DFT results

brannerite-type CuV2O6 (C2/m, no. 12)
functional: PBEsol
remark: not the ground state
theoretical density: 4.522 g cm⁻³
average nearest-neighbor distance: 1.737 Å
unit-cell edge length a: 9.182 Å
b lattice parameter: 3.510 Å
c-axis length: 6.394 Å
lattice parameter β (conventional cell): 111.3 degrees

hafnium titanium carbide HfTiC2 (Cmmm, no. 65)
functional: PBE
theoretical density: 8.548 g cm⁻³
average nearest-neighbor distance: 2.185 Å
unit-cell edge length a: 3.242 Å
b lattice parameter: 4.999 Å
c-axis length: 6.002 Å
⟨d_NN⟩ (C site, 12-fold coordination): 2.692 Å

PbSi3C2Ge2 (P3m1, no. 156)
functional: PBE
theoretical density: 5.693 g cm⁻³
average nearest-neighbor distance: 2.170 Å
unit-cell edge length a: 3.198 Å
c-axis length: 15.17 Å
Pb-site bond distance averaged over the first neighbor shell: 2.479 Å

aluminum scandium nitride Al3ScN4 (P-43m, no. 215), -0.8% uniaxial strain along [110]
functional: PBE
theoretical density: 3.259 g cm⁻³
average nearest-neighbor distance: 1.944 Å
minimum first-shell distance around N: 1.926 Å
maximum first-shell bond length around nitrogen: 2.061 Å
mean transverse normal strain: 0.233 %

NbCrSi (P3m1)
functional: PBEsol
theoretical density: 6.539 g cm⁻³
average nearest-neighbor distance: 2.468 Å
unit-cell edge length a: 3.010 Å
c-axis length: 5.600 Å
⟨d_NN⟩ (Si site, 6-fold coordination): 2.558 Å
experiment: NbCrSi (Fe2P type, P-62m): density = 6.6 g/cm³ (direct density measurement)

PtSn (Pm-3m)
functional: PBEsol
theoretical density: 14.16 g cm⁻³
average nearest-neighbor distance: 2.880 Å
unit-cell edge length a: 3.326 Å
⟨d_NN⟩ (Pt site, 8-fold coordination): 2.880 Å
experiment: PtSn (niggliite, nickeline group, P63/mmc): density = 13.18 g/cm³

barium mercury lead selenide BaHgPbSe3 (P-6, no. 174), at 2 GPa
functional: PBE
theoretical density: 6.778 g cm⁻³
average nearest-neighbor distance: 2.914 Å
minimum first-shell distance around Se: 2.835 Å
maximum first-shell bond length around selenium: 2.835 Å
volume change: -24.97 %

hafnium tin germanide Hf4Sn3Ge (P-43m, no. 215)
functional: r2SCAN
theoretical density: 7.237 g cm⁻³
average nearest-neighbor distance: 2.700 Å
unit-cell edge length a: 6.401 Å
⟨d_NN⟩ (Hf site, 4-fold coordination): 2.774 Å

HAlO2 (Pa-3, no. 205), started as P213
functional: PBEsol
theoretical density: 3.684 g cm⁻³
average nearest-neighbor distance: 1.380 Å
unit-cell edge length a: 4.764 Å
minimum distance from Al to any other atom: 1.954 Å
experiment: HAlO2 (diaspore, α, Pnma): density = 3400 kg/m³ (298 K)

ZrTiSe4 (P-4m2)
functional: PBE
theoretical density: 5.488 g cm⁻³
average nearest-neighbor distance: 2.640 Å
unit-cell edge length a: 4.560 Å
c-axis length: 6.620 Å
⟨d_NN⟩ (Se site, 2-fold coordination): 2.640 Å

Ga2AlSbAs2 (Pm, no. 6)
functional: r2SCAN
theoretical density: 4.894 g cm⁻³
average nearest-neighbor distance: 2.485 Å
unit-cell edge length a: 7.143 Å
b lattice parameter: 4.127 Å
c-axis length: 10.08 Å
lattice parameter β (conventional cell): 90.05 degrees

In2GaAlO6 (P-6m2)
functional: PBEsol
theoretical density: 6.230 g cm⁻³
average nearest-neighbor distance: 1.964 Å
unit-cell edge length a: 3.293 Å
c-axis length: 11.98 Å
⟨d_NN⟩ (In site, 6-fold coordination): 2.183 Å

cubic PbVO3
functional: PBE
remark: doubtful
theoretical density: 8.599 g cm⁻³

palladium germanide Pd2Ge (P6_3/mmc, no. 194)
functional: r2SCAN
theoretical density: 10.56 g cm⁻³
average nearest-neighbor distance: 2.591 Å
unit-cell edge length a: 4.276 Å
c-axis length: 5.671 Å
⟨d_NN⟩ (Ge site, 3-fold coordination): 2.469 Å
experiment: Pd2Ge (Fe2P type, P-62m): density = 10.69 g/cm³ (X-ray density)

zirconium carbide ZrC (P6_3mc, no. 186), started as P63mc (form 2)
functional: PBEsol
theoretical density: 5.381 g cm⁻³
average nearest-neighbor distance: 2.172 Å
unit-cell edge length a: 3.633 Å
c-axis length: 16.73 Å
minimum distance from Zr to any other atom: 2.142 Å
experiment: ZrC (Fm-3m): density = 6.7 g/cm³ (theoretical density)

Sn4SSe3 (Pm)
functional: rev-vdW-DF2
theoretical density: 5.804 g cm⁻³
average nearest-neighbor distance: 2.740 Å
unit-cell edge length a: 4.426 Å
b lattice parameter: 4.158 Å
c-axis length: 11.57 Å
lattice parameter β (conventional cell): 90.05 degrees

SrI2 (Fm-3m), -1.5% biaxial strain in the (001) plane
functional: r2SCAN
theoretical density: 4.465 g cm⁻³
average nearest-neighbor distance: 3.455 Å
minimum first-shell distance around I: 3.455 Å
maximum first-shell bond length around iodine: 3.455 Å
lattice strain Δd/d_0 of the (001) planes: 0.577 %
experiment: unstrained SrI2 (Pbca): density = 4549 kg/m³, or 4.549 g/cm³ (298 K)

AgBSn (P63/mmc)
functional: PBEsol
theoretical density: 7.489 g cm⁻³
average nearest-neighbor distance: 2.491 Å
unit-cell edge length a: 3.855 Å
c-axis length: 8.181 Å
⟨d_NN⟩ (Sn site, 3-fold coordination): 2.226 Å

NbMoN2 (R-3m)
functional: PBE
theoretical density: 8.580 g cm⁻³
average nearest-neighbor distance: 2.189 Å
unit-cell edge length a: 3.125 Å
c-axis length: 14.89 Å
⟨d_NN⟩ (Nb site, 6-fold coordination): 2.192 Å

In2AlN2Sb (P3m1, no. 156)
functional: PBEsol
theoretical density: 6.282 g cm⁻³
average nearest-neighbor distance: 2.144 Å
unit-cell edge length a: 3.257 Å
c-axis length: 11.69 Å
⟨d_NN⟩ (N site, 4-fold coordination): 2.030 Å

Hf-W compound Hf4W3 (Imm2, no. 44)
functional: LDA
theoretical density: 16.59 g cm⁻³
average nearest-neighbor distance: 2.668 Å
unit-cell edge length a: 2.798 Å
b lattice parameter: 4.687 Å
c-axis length: 19.32 Å
⟨d_NN⟩ (W site, 12-fold coordination): 2.944 Å

SrPbTi2O6 (Fm-3m)
functional: PBEsol
theoretical density: 6.749 g cm⁻³
average nearest-neighbor distance: 2.118 Å
unit-cell edge length a: 7.823 Å
⟨d_NN⟩ (Pb site, 12-fold coordination): 2.766 Å

barium scandium hafnium oxide BaSc2HfO6 (R32, no. 155)
functional: PBE
theoretical density: 6.141 g cm⁻³
average nearest-neighbor distance: 2.069 Å
unit-cell edge length a: 5.735 Å
c-axis length: 14.29 Å
⟨d_NN⟩ (Hf site, 3-fold coordination): 1.993 Å

Li6NI3 (I4/m, no. 87)
functional: PBE
theoretical density: 3.342 g cm⁻³
average nearest-neighbor distance: 2.235 Å
unit-cell edge length a: 6.734 Å
c-axis length: 9.565 Å
I-site bond distance averaged over the first neighbor shell: 2.978 Å

tantalum niobium nitride Ta2NbN3 (P-62m, no. 189)
functional: PBEsol
theoretical density: 12.25 g cm⁻³
average nearest-neighbor distance: 2.082 Å
unit-cell edge length a: 5.184 Å
c-axis length: 2.895 Å
⟨d_NN⟩ (Nb site, 3-fold coordination): 2.046 Å

SnPtSe4 (P-3m1)
functional: PBE+D3(BJ)
theoretical density: 7.730 g cm⁻³
average nearest-neighbor distance: 2.630 Å
unit-cell edge length a: 3.811 Å
c-axis length: 10.75 Å
⟨d_NN⟩ (Sn site, 6-fold coordination): 2.726 Å

Pb2ZrRuO6 (R3m), at 8 GPa
functional: r2SCAN
theoretical density: 9.114 g cm⁻³
average nearest-neighbor distance: 2.096 Å

rock salt ScN, +0.8% biaxial strain in the (001) plane
functional: PBEsol
theoretical density: 4.325 g cm⁻³
average nearest-neighbor distance: 2.228 Å
minimum first-shell distance around Sc: 2.228 Å
maximum first-shell bond length around scandium: 2.254 Å
lattice strain Δd/d_0 of the (001) planes: -0.393 %
experiment: unstrained ScN (Fm-3m): density = 4.2 g/cm³

indium aluminum nitride InAl7N8 (Pm, no. 6)
functional: PBEsol
theoretical density: 3.918 g cm⁻³
average nearest-neighbor distance: 1.902 Å
unit-cell edge length a: 7.482 Å
b lattice parameter: 3.155 Å
c-axis length: 7.483 Å
lattice parameter β (conventional cell): 94.22 degrees

Cs2LiSbI6 (Fm-3m, no. 225), +1.5% biaxial strain in the (001) plane
functional: PBEsol
theoretical density: 4.597 g cm⁻³
average nearest-neighbor distance: 3.184 Å
minimum first-shell distance around Li: 2.856 Å
maximum first-shell bond length around lithium: 2.983 Å
lattice strain Δd/d_0 of the (001) planes: -1.004 %

VPtSe2Te2 (P2/m, no. 10)
functional: PBE+D3(BJ)
theoretical density: 8.068 g cm⁻³
average nearest-neighbor distance: 2.584 Å
unit-cell edge length a: 5.584 Å
b lattice parameter: 3.639 Å
c-axis length: 6.682 Å
lattice parameter β (conventional cell): 92.17 degrees

magnesium zinc oxide MgZnO2 (P3m1, no. 156), P3m1 order with 33% unlike pairs
functional: LDA
theoretical density: 4.406 g cm⁻³
average nearest-neighbor distance: 1.951 Å
unit-cell edge length a: 3.229 Å
c-axis length: 15.23 Å